Simulation summary

## Al3Sc in Pm-3m, self-supporting film (orientation (111), thickness 1.89 nm), thickness: 8 atomic layers, adsorbate: H (ordered, top side only), coverage: 3.5 atoms/nm²
r²SCAN results
separation of atomic planes 1 and 2 from the top after relaxation: 2.412 angstrom
separation of atomic planes 2 and 3 from the top after relaxation: 2.388 angstrom
separation of atomic planes 3 and 4 from the top after relaxation: 2.364 angstrom

## Ta in Im-3m, self-supporting film (orientation (110), thickness 0.7 nm), thickness: 3 atomic layers, adsorbate: O (ordered, top side only), coverage: 6.5 atoms/nm²
r²SCAN results
separation of atomic planes 1 and 2 from the top after relaxation: 2.315 angstrom
separation of atomic planes 2 and 3 from the top after relaxation: 2.234 angstrom

## CoAl in Pm-3m, self-supporting film (orientation (110), thickness 0.8 nm), thickness: 4 atomic layers, adsorbate: H (ordered, top side only), coverage: 8.9 atoms/nm²
GGA-PBEsol results
separation of atomic planes 1 and 2 from the top after relaxation: 2.018 angstrom
separation of atomic planes 2 and 3 from the top after relaxation: 1.988 angstrom
separation of atomic planes 3 and 4 from the top after relaxation: 2.009 angstrom

## NiSi in Pnma, free-standing 1.84 nm thick (010) film, 11 atomic layers, with 3.5 F atoms/nm² adsorbed in an ordered layer on the top face
r²SCAN results
separation of atomic planes 1 and 2 from the top after relaxation: 1.518 angstrom
separation of atomic planes 2 and 3 from the top after relaxation: 1.656 angstrom
separation of atomic planes 3 and 4 from the top after relaxation: 1.663 angstrom

## Ir in Fm-3m, self-supporting film (orientation (111), thickness 1.11 nm), thickness: 5 atomic layers, adsorbate: Cl (ordered, top side only), coverage: 7.8 atoms/nm²
r²SCAN results
separation of atomic planes 1 and 2 from the top after relaxation: 2.185 angstrom
separation of atomic planes 2 and 3 from the top after relaxation: 2.228 angstrom
separation of atomic planes 3 and 4 from the top after relaxation: 2.216 angstrom

## Ru in P63/mmc, free-standing 0.7 nm thick (10-10) film, 6 atomic layers, both faces Ru-terminated and cut 0.78 Å above the next layer, with 8.7 H atoms/nm² adsorbed in an ordered layer on the top face
r²SCAN results
remark: magnetic here, unlike the bulk, perhaps spuriously
separation of atomic planes 1 and 2 from the top after relaxation: 0.731 angstrom
separation of atomic planes 2 and 3 from the top after relaxation: 1.598 angstrom
separation of atomic planes 3 and 4 from the top after relaxation: 0.712 angstrom

## MoP in P-6m2, self-supporting film (orientation (0001), thickness 1.75 nm), 11 atomic layers, Mo-terminated on both sides, ordered N adlayer of 5.5 atoms/nm² on the top surface
r²SCAN results
separation of atomic planes 1 and 2 from the top after relaxation: 1.573 angstrom
separation of atomic planes 2 and 3 from the top after relaxation: 1.592 angstrom
separation of atomic planes 3 and 4 from the top after relaxation: 1.590 angstrom

## Rh in Fm-3m, self-supporting film (orientation (100), thickness 1.14 nm), thickness: 6 atomic layers, adsorbate: F (ordered, top side only), coverage: 6.9 atoms/nm²
r²SCAN results
separation of atomic planes 1 and 2 from the top after relaxation: 1.858 angstrom
separation of atomic planes 2 and 3 from the top after relaxation: 1.894 angstrom
separation of atomic planes 3 and 4 from the top after relaxation: 1.919 angstrom

## Ag in Fm-3m, self-supporting film (orientation (111), thickness 1.19 nm), thickness of 5 atomic planes
r²SCAN results
separation of atomic planes 1 and 2 from the top after relaxation: 2.354 angstrom
separation of atomic planes 2 and 3 from the top after relaxation: 2.348 angstrom
separation of atomic planes 3 and 4 from the top after relaxation: 2.348 angstrom

## RuAl in Pm-3m, self-supporting film (orientation (111), thickness 1.12 nm), 13 atomic layers, Al-terminated on both sides, ordered H adlayer of 6.5 atoms/nm² on the top surface
r²SCAN results
separation of atomic planes 1 and 2 from the top after relaxation: 0.694 angstrom
separation of atomic planes 2 and 3 from the top after relaxation: 0.965 angstrom
separation of atomic planes 3 and 4 from the top after relaxation: 0.841 angstrom

## NiSi2 in Fm-3m, self-supporting film (orientation (111), thickness 0.62 nm), slab of 6 atomic layers cleaved to leave Si 0.78 Å above the underlying Ni plane on each face
r²SCAN results
separation of atomic planes 1 and 2 from the top after relaxation: 0.694 angstrom
separation of atomic planes 2 and 3 from the top after relaxation: 0.696 angstrom
separation of atomic planes 3 and 4 from the top after relaxation: 1.632 angstrom

## Mo in Im-3m, self-supporting film (orientation (100), thickness 1.1 nm), thickness: 7 atomic layers, adsorbate: H (ordered, top side only), coverage: 10.1 atoms/nm²
r²SCAN results
separation of atomic planes 1 and 2 from the top after relaxation: 1.495 angstrom
separation of atomic planes 2 and 3 from the top after relaxation: 1.569 angstrom
separation of atomic planes 3 and 4 from the top after relaxation: 1.572 angstrom